Simulation summary

Crystal & Symmetry & System & Functional & Remark & Result \\
\hline
Al2AsIn2Sb3 & #1 & (010) surface, 4.4 Å film & DFT-HSE06 & - & mean distance to the nearest neighbour 2.571 Å; distance between the film's outermost nuclei 3.091 Å; shortest distance between two atoms 2.395 Å \\
copper tin chloride (Cu2SnCl6) & #146 & sheet, 4 layers & r2SCAN+rVV10 & - & calculated smallest direct gap 0.974 eV \\
MoSi2-type Au2Al & I4/mmm & In substituting for Al, 1 in 9 & HSE12 & - & density of states within about 0.4 eV of the Fermi level 0.203 states/eV per atom \\
lanthanum palladium aluminum silicide (La3PdAl3Si2) & #157 & point defect N_i⁰, 27-atom cell & DFT-HSE06 & - & density of states within about 0.4 eV of the Fermi level 0.337 states/eV per atom \\
hafnium zirconium nitride (Hf3Zr2N4) & #12 & (110) surface, 12.1 Å film & DFT-r2SCAN & - & mean distance to the nearest neighbour 2.158 Å; distance between the film's outermost nuclei 11.36 Å; shortest distance between two atoms 1.992 Å \\
BaS2 & C2/c & (010) surface, 9.4 Å film & SCAN & doubtful: it includes the strain energy of another functional's geometry & surface energy 0.6 J/m2 \\
Ba2FInO3 & #129 & (100) surface, 6.2 Å film & DFT-r2SCAN & - & electron affinity 2.3 eV \\
scandium sulfide (Sc4S3) & #65 & - & DFT-r2SCAN & - & lattice constant a 7.239 Å; lattice constant b 10.21 Å; lattice constant c 3.644 Å; density 3.403 g/cm³; mean distance to the nearest neighbour 2.553 Å; mean distance from S to its 6 nearest neighbours 2.564 Å \\